Compound & Space group & Theory & Net moment [μB/atom] \\
\hline
Zr2Mn3Al & C2/m & DFT (r2SCAN) & 0.0 \\